We ran r2SCAN+rVV10 on a loss peak (mostly the O-H stretch of weakly hydrogen-bonded OH bonded to Si; the higher in wavenumber of 2 such) in the infrared difference spectrum (after less before, reacting groups only, field normal to the surface, 20 cm-1 line width) of the step O-HfCl3* + O → O-HfOCl2* + Cl (earlier: HfCl4 binds at O-H and loses Cl as HCl) on Q³ α-cristobalite SiO₂(101) surface (4.9 SiOH nm⁻²) (cell covering 1.6 square nanometres) (remark: such values missed their lab check in r2SCAN+rVV10; the product may have lower forms) and found that its harmonic wavenumber is 3777 cm-1. When a missing Al atom adjacent to a C substitutional on Al in α-aluminum(III) oxide in R-3c (charge +2, C1 but nearly C3 symmetry, local vibrational mode: the highest of 3) is calculated with RPBE at r2SCAN's lattice (remark: its lab check passed, but had no case like this; the ground state's spin is unsure), the harmonic wavenumber is 1455 cm-1.